Calculated properties

Crystal; Symmetry; Case; Theory; Remark; Result
reaction TiCpCl3* + SiH3* → TiCpCl2* + SiH3Cl* on Si/Ti-terminated Ti5Si3(0001); -; -; optB88-vdW//rev-vdW-DF2; "this method puts whole depositions too far uphill; the program warned about an electronic state; an adsorbate's ring lies on the surface, and has nearly left its metal"; reaction energy for separately adsorbed reactants and products -0.89 eV
clean GaN(10-10); -; "surface N atom (bonded to 3 Ga, and to C of the adsorbate; 0.3 Å below the adsorbate-free surface's top heavy atom) beside intact adsorbed CO2, areal coverage of 1.01 per square nanometer"; r2SCAN ΔSCF on r2SCAN+rVV10 geometries; its lab check passed, but had no case like this; "N 1s binding energy (referenced to the vacuum level of the adsorbate-free surface, calibrated to one measured line) 402.70 eV; N 1s binding energy shift relative to the substrate peak 0.91 eV; initial-state part of BE(N 1s) − BE(substrate N 1s) 0.17 eV; final-state relaxation term in BE(N 1s) − BE(substrate N 1s) 0.74 eV"
elementary step MoOCl₄(ads) + H(ads) → MoOCl₃(ads) + HCl(ads) on Si-terminated Mo₃Si(110) at a precoverage of 14.8 H nm⁻²; -; slab area 1.35 × 10⁻¹⁴ cm² per cell; r2SCAN+rVV10//rev-vdW-DF2; "the same calculation in rev-vdW-DF2 missed its lab check on clean surfaces' barriers; the layer rearranges into a higher form than its reference, and a lower one may exist; it may split as it lands; the barrier may be too high, as the path starts above the reactants' lowest state; the barrier may be too low, as DFT didn't follow the whole path"; activation barrier with respect to the separately adsorbed reactants 2.09 eV
aqueous conversion of [Cu(C4H5NO4)(H2O)2] (square pyramidal, doublet, ligand bound by 1 amine N and 2 carboxyl O) to [Cu(C4H5NO4)(H2O)3] (square pyramidal, doublet, ligand bound by 1 amine N and 1 carboxyl O); -; "balanced by liquid water; ligand, in any protonation state: L-aspartate"; ωB97M-V/SMD//B3LYP-D4 with 12 explicit outer waters and a learned potential's vibrations; "not checked against measurements; unsure by about 10 kJ/mol"; standard ΔG at 25 °C 7.0 kJ mol⁻¹
single W atom adsorbed on Cu(100) at a biaxial strain of −3%; -; -; transition-state theory on PBEsol with r2SCAN+rVV10's prefactor; "not checked against measurements; the adatom is metastable, as it's lower once it enters or rearranges the surface; functionals disagree on its spin"; "hopping rate per path in the easiest direction at 25 °C 0.40 s⁻¹; hopping rate per path in the easiest direction at 100 °C 150 s⁻¹; hopping rate per path in the easiest direction at 250 °C 120000 s⁻¹; hopping rate per path in the easiest direction at 400 °C 5.2e+06 s⁻¹"
amorphous InGaZnO_x (In/Ga/Zn molar ratio 4/1/1); -; In atom (bonded to 4 O at 2.01 to 2.10 Å), quenched structure 7, no defects; r²SCAN; "such values missed their lab check, which had only other elements; a learned potential made the glass"; "¹¹⁵In NMR quadrupolar coupling parameter C_Q 210 MHz; asymmetry parameter of the nuclear quadrupole interaction 0.89"
α-quartz SiO₂; P3₂21; As_Si–C_O pair, μ_tot(q = 0) = 1 μB, μ_tot(q = -1) = 0 μB; HSE06; it has rearranged away from the named sites; "offset ΔQ of the potential energy curve minima for charge states 0 and -1 2.44 amu^½ Å; largest atom displacement on changing charge state, 0/-1 0.17 angstrom"
ZrSiO4; I41/amd; F on O's site, net spin 1 μB at charge 0 and 0 μB at charge -1, in a metastable form at charge 0; r²SCAN; "one charge is never the lowest (negative U); such values missed their lab check"; "relaxation energy in charge state 0, from the equilibrium geometry of charge state -1 1.71 eV; Huang–Rhys factor on the q = 0 potential energy surface, starting from the q = -1 structure 36; ħΩ (charge 0, 0/-1 configuration coordinate) 43 meV; relaxation energy in charge state -1, from the equilibrium geometry of charge state 0 1.51 eV; Huang–Rhys factor on the q = -1 potential energy surface, starting from the q = 0 structure 24; ħΩ (charge -1, 0/-1 configuration coordinate) 57 meV"